Calculated properties

According to LAK on r2SCAN geometries, an O atom (bonded to 1 In, 2 Ga and 1 Zn at 1.87 to 2.26 Å) in InGaZnO<sub>4</sub> (amorphous) (pristine, quenched model 5) (remark: such values missed their lab check; a learned potential made the glass; the sign means little, as η is near 1) has a quadrupole coupling C_Q of ¹⁷O of 1.96 MHz.